Simulation summary

- monoclinic AlGaO3 (100), 11.8 Å film: HSE06@PBE ionization potential (IP) 8.18 eV
- BaPb (100) (space group No. 63), 5.3 Å film: PBEsol workfunction 2.26 eV
- NaCl-type LuS (001), 5.3 Å film: PBEsol E_surf 0.65 J m⁻²
- Cs2PbGeI2Br4 (space group No. 139): r2SCAN (remark: doubtful: it includes the strain energy of another functional's geometry) mixing enthalpy with respect to Fm-3m Cs2PbGeI6 and Fm-3m Cs2PbGeBr6 7.134 meV atom⁻¹
- ordered Cd0.5Zn0.5S (space group No. 156): HSE03 theoretical E_gap 2.37 eV
- tetragonal PbWO4, chlorine substitutional on oxygen (ClO), 1 in 16: PBEsol (remark: doubtful) largest local spin magnetic moment μ_spin 0.281 μB
- Sc2GaAlO6 (space group No. 146): PBE volume 10.5 Å³/atom
- In2AlP3 (010) (space group No. 44), 18.2 Å film: RPBE electron affinity χ 3.88 eV
- TaNbAsP (space group No. 7): PET-OMat-S (machine-learned potential) formation energy -0.75 eV per atom
- Ti2HfCN2 (space group I4/mmm): PBE lowest optical-branch frequency at the BZ center (negative for an imaginary mode) 182.2 cm⁻¹
- BN (space group P-6m2), sheet, 4 layers: r2SCAN (remark: doubtful) electron affinity χ 1.20 eV [measured: BN (cubic, F-43m): electron affinity -0.3 eV]
- ordered NiGe0.5Si0.5 (010) (space group No. 31), 5.3 Å film: PBE (remark: doubtful) D(E) averaged from about 0.2 eV below to about 0.2 eV above E_F 0.682 states/eV per atom
- Co5Os (space group No. 155): optB88-vdW D(E) averaged from about 0.4 eV below to about 0.4 eV above E_F 1.356 states/eV per atom, degree of spin polarisation around E_F -4.26 %, largest local spin magnetic moment μ_spin 1.009 μB
- FePS3 (space group No. 12), chlorine substitutional on sulfur (ClS) (site 1 of 2), 5.56% Cl: rev-vdW-DF2 (remark: doubtful: the moment doesn't fit the electron count, so bands are partly filled on this k-mesh) net spin magnetic moment per cell 22.78 μB, largest local spin magnetic moment μ_spin 3.252 μB
- Al6PAs2Sb3 (space group No. 6), neutral arsenic antisite on the aluminum site (AsAl) (site 4 of 6), 48-atom cell: PBEsol theoretical largest gap near E_F 0.259 eV, theoretical HOMO-LUMO energy gap ΔE_HL 0.259 eV
- Bi2Sb2SeTe5, isolated sheet: PW91 theoretical largest gap near E_F 0.806 eV, theoretical HOMO-LUMO energy gap ΔE_HL 0.806 eV